| Crystal | System | Method | Remark | Ground-state intrinsic atomic orbital (IAO) charge on the aluminum atom [e] |
|---|---|---|---|---|
| amorphous Al2O3 on amorphous In3GaZn2O8 | Al atom (bonded to 4 O at 1.73 to 1.85 Å; 2.1 Å from the defect's centre; 5.1 Å into the amorphous Al2O3 from the interface) at an O vacancy (charge +2; 5.2 Å into the amorphous Al2O3 from the interface) in a stack | HSE06 | one small model of the interface; includes a wider rearrangement of the stack | 1.36 |